First-principles data

| formula | symmetry | system | theory | calculated E<sub>g</sub> [eV] |
|---|---|---|---|---|
| WN | P6<sub>3</sub>/mmc, hexagonal | - | PW91 | 0.00 |
| In2GaAlAs4 | P-4m2 | - | HSE06 | 1.12 |
| PtSe<sub>2</sub> | - | freestanding sheet, two layers, parallel, Se over Pt | HSEsol | 1.18 |
| AgCuPdSn | Pmn2<sub>1</sub>, orthorhombic | - | PBEsol | 0.00 |
| MoS<sub>2</sub> | - | freestanding sheet, two layers, parallel, S over S | LDA | 1.59 |
| MgCd<sub>3</sub>Se<sub>4</sub> | P-43m, cubic | - | HSE06@PBE | 1.76 |
| CdSc<sub>2</sub>Se<sub>4</sub> | - | freestanding sheet, two layers, turned 180°, Se over Sc | HSE03 | 1.65 |
| PbSnSTe | R3m, rhombohedral | - | HSE03 | 0.25 |